DFT results

compound & symmetry & method & remark & density of states within about 0.4 eV of the Fermi level [states/eV per atom] \\
\hline
1T-platinum diselenide & P$\bar{3}$m1, No. 164 & r2SCAN meta-GGA & doubtful: the average over energy may be far from the value at the Fermi level itself, and can even change the other way & 0.215 \\
orthorhombic nickel monoboride & Cmcm, No. 63 & r2SCAN+rVV10 & - & 0.287 \\